We ran r²SCAN ΔSCF on r²SCAN+rVV10 geometries on a C atom (in C4H10Ga; bonded to 2 H, C and Ga; C-C 1.53 Å, C-Ga 1.99 Å) of reacted GaEt3 (split into C4H10Ga (on O) and C2H5 (on Ga)) on bare amorphous InGaZnO4 (coverage 0.86 per nm²) (remark: not checked against measurements; one small patch, and a learned potential made the glass; other products may be lower) and found that its core-level C 1s binding-energy shift (relative to C bonded to 2 H, C and Ga in gaseous GaEt3) is -0.17 eV, its initial-state part of the C 1s shift (relative to C bonded to 2 H, C and Ga in gaseous GaEt3) is 1.13 eV and its final-state (screening) part of the C 1s shift (relative to C bonded to 2 H, C and Ga in gaseous GaEt3) is -1.30 eV.
We ran r²SCAN-D4/SMD//B3LYP-D4 with 12 explicit outer waters on C4H5O4⁻ = C4H4O4²⁻ + H⁺ in water (ligand, in any protonation state: succinate) (remark: the method's mean absolute error on like measurements is 2.0 log units) and found that its pKa at 25 °C is 3.2.
When h-BN-like Al0.67Sc0.33N with 6.25% Hf and 2.08% compensating vacancies on the cation sublattice, constrained to be planar (cell and ions relaxed to zero stress, single Al28Sc16Hf3N48 SQS cell) is calculated with r²SCAN+rVV10, the volume per cation site is 22.39 Å³ and the c/a ratio is 1.247.
We ran HSE06 on O-vacancy defect near the interface of an amorphous HfO2 film on amorphous InGaZnO4 (a-InGaZnO4 side, 6.3 Å from interface 1, local coordination 2 Ga + 1 In) (remark: one site in one model) and found that its net spin moment (charge state +1) is 1 μB, its shortest distance across the vacancy, Ga-In (charge state +1) is 3.30 Å and its largest Hirshfeld spin of one atom, on Ga (charge state +1) is 0.38 μB.